Calculated properties

Calculations on Ti$_{3}$Co$_{3}$RuAl in C222$_{1}$, No. 20 with DFT-r2SCAN yield an a-axis length of 5.950 Å, a b-axis lattice constant of 11.95 Å, a cell length c of 5.947 Å, a ρ$_{calc}$ of 7.045 g/cm³ and a nearest-neighbor distance averaged over all atoms of 2.539 Å.
Calculations on Ti$_{5}$Mn$_{4}$Co in P4/mmm, No. 123 with DFT-PBEsol yield an a-axis length of 2.935 Å, a cell length c of 14.67 Å, a ρ$_{calc}$ of 6.808 g/cm³ and a nearest-neighbor distance averaged over all atoms of 2.531 Å.
With DFT-r2SCAN, we obtain for Cu$_{7}$Cd in Fm-3m, No. 225 an a-axis length of 7.384 Å, a ρ$_{calc}$ of 9.195 g/cm³, a nearest-neighbor distance averaged over all atoms of 2.611 Å, a d$_{min}$(Cd–first shell) of 2.611 Å and a longest Cd–X distance (X = first-shell neighbor) of 2.611 Å.
Calculations on Ta$_{3}$In$_{2}$ in R-3m, No. 166 (under 2 GPa pressure) with DFT-r2SCAN yield an a-axis length of 4.802 Å, a cell length c of 14.26 Å, a ρ$_{calc}$ of 13.51 g/cm³, a nearest-neighbor distance averaged over all atoms of 2.773 Å and a mean bond length between the Ta site and its 14 nearest neighbours of 3.105 Å.